First-principles data

Formula	Case	Functional	Remark	Result
reaction MoCp2Cl2* → MoCpCl2* + (Cp)* on Mo(110)	-	RPBE//rev-vdW-DF2	the path may rise further; it probably has a faster way to split; only an estimate, as no saddle converged; further bonds break past the saddle	activation energy from the adsorbed reactant 0.10 eV; transition-state energy referenced to the vapor-phase reactant -0.83 eV
dissociation step *Al(CH₃)Cl₂ → *AlCl₂ + *CH₃ on the (111) facet of Al₃Sc terminated by both Al and Sc	-	rev-vdW-DF2	this method missed its lab check	activation energy from the adsorbed reactant 0.79 eV; transition-state energy referenced to the vapor-phase reactant -0.91 eV
MoO₂(NH₂)Br₂(ad) → MoO₂(NH₂)Br(ad) + Br(ad) on β-Mo₂N(001) (Mo/N-terminated)	-	optB88-vdW//rev-vdW-DF2	the same calculation in rev-vdW-DF2 missed its lab check	activation energy from the adsorbed reactant 0.07 eV
reaction RuO(dmbd)* → RuO* + dmbd* on Ru(0001)	dmbd: 2,3-dimethylbutadiene	r2SCAN+rVV10//rev-vdW-DF2	the same calculation in rev-vdW-DF2 missed its lab check; the barrier may be too low, as DFT didn't follow the whole path; DFT didn't follow the whole path; an earlier saddle may be higher	activation energy from the adsorbed reactant 0.79 eV
*SiCl₃I → *SiCl₃ + *I on NiSi₂(111) (Si-terminated)	-	r2SCAN+rVV10//rev-vdW-DF2	the same calculation in rev-vdW-DF2 missed its lab check	activation energy from the adsorbed reactant 0.54 eV; transition-state energy referenced to the vapor-phase reactant 0.03 eV
bond scission of adsorbed CH₃NH that gives CH₃* and NH* on the Al-terminated (110) surface of Al₃Ta	-	r2SCAN+rVV10//rev-vdW-DF2	the same calculation in rev-vdW-DF2 missed its lab check; the program warned about an electronic state	activation energy from the adsorbed reactant 2.06 eV
the reaction Ti(CH3CH(CH3)O)4* → Ti(CH3CH(CH3)O)3(CH3C(CH3)O)* + H* on Al-terminated γ-TiAl(110)	-	RPBE//rev-vdW-DF2	-	activation energy from the adsorbed reactant 1.73 eV; transition-state energy referenced to the vapor-phase reactant 1.19 eV
the reaction Co(CO)3(NO)* → Co(CO)3* + NO* on Si-terminated CoSi2(111) precovered with 3.6 CO per nm²	1.12 nm² cell	RPBE//rev-vdW-DF2	the path may rise further; only an estimate, as no saddle converged; the reactant is unbound in this method, so this means little	activation energy from the adsorbed reactant 1.44 eV